Computed values

Within r2SCAN+rVV10, perovskite SrHfO3 with 1 In and 1 Ta both substituting for Hf per 8 formula units (lowest arrangement found, stress-free, space group P-1) (remark: not checked against measurements) is found to have an average bond length at the Sr sites of 2.685 Å, a shortest bond distance involving strontium of 2.471 Å, an ECoN(Sr) of 8.2, a largest strontium shift from the ideal position of 0.22 Å, an average bond length at the Hf sites of 2.076 Å and a shortest bond distance involving hafnium of 2.039 Å.